Calculated properties

Calculations on a free-standing (100) slab of polar orthorhombic (Pca21) HfO2 with 6 cation layers (polar axis c, with 2 × (O added as a peroxide) on each face per 25 Å² cell) with r²SCAN+rVV10 (remark: not checked against measurements) yield a tensile (+) or compressive (−) surface stress along the cell's 5.01 Å axis of -1.40 N/m, a surface stress in the in-plane direction orthogonal to the 5.01 Å edge of the surface cell (positive values tensile) of -1.75 N/m and an absolute off-diagonal component of the surface stress tensor, with one axis along the 5.01 Å cell edge of 2.79 N/m.